According to PBEsol ΔSCF on r2SCAN+rVV10 geometries, a Ga atom (in CH2Ga; bonded to C, and to 3 O of the surface) of the adsorbed product of the step O-GaMe2* → O-Ga(CH2)* + CH4 (earlier: GaMe3 binds at O-H and loses Me as CH4) on hydroxylated (010) surface of β-Ga<sub>2</sub>O<sub>3</sub> with OH densities of 5.8 nm⁻² (terminal) and 5.8 nm⁻² (bridging) (coverage = 0.73/nm2) (remark: its lab check passed, but had no case like this; the product may have lower forms) has a Ga 2p3/2 binding energy shift relative to the substrate peak of 0.42 eV. At the HSE06 ΔSCF on r2SCAN+rVV10 geometries level, a Ga atom (in C4H12GaN2; bonded to 2 N, and to 2 O of the surface) of the adsorbed product of the step O-H* + Ga(NMe2)3 → O-Ga(NMe2)2* + HNMe2 on surface-hydroxylated m-HfO<sub>2</sub>(-111) (2.3 OH_t and 2.3 OH_br per nm²) (coverage = 0.76/nm2) (remark: not checked against measurements; the product may have lower forms) shows a core-level Ga 2p3/2 binding-energy shift (relative to Ga bonded to 3 N in gaseous Ga(NMe2)3) of -0.36 eV. At the r2SCAN ΔSCF on r2SCAN+rVV10 geometries level, a surface Ga atom (bonded to 3 N, and to 2 F of the adsorbate; 1.8 Å below the adsorbate-free surface's top heavy atom) beside reacted MoF6 (turned into F6MoO (with O from the slab, on Ga)) on GaN(0001), with OH on three in four of the top Ga atoms and H2O on the rest (coverage 0.95 per nm²) (remark: its lab check passed, but had no case like this; the slab has an unscreened polarization field; the surface is metastable, as it has a lower form; the slab's own field lowers the top's lines by roughly 0.2 eV against the substrate's; other products may be lower) shows a Ga 2p3/2 binding energy shift relative to the substrate peak of 0.47 eV and a Ga 2p3/2 CLS in the initial-state approximation, relative to the substrate peak of 0.04 eV. According to RPBE ΔSCF on r2SCAN+rVV10 geometries, a Ga atom (bonded to 3 C, and to 3 Co of the surface) of intact adsorbed GaMe3 on bare (0001)-oriented cobalt surface (coverage = 1.19/nm2) (remark: not checked against measurements; at best metastable, as a reacted form is lower) has a work-function-corrected Ga 2p3/2 core-level shift relative to Ga bonded to 3 C in gaseous GaMe3 (adsorbate-free surface Φ added) of -2.51 eV.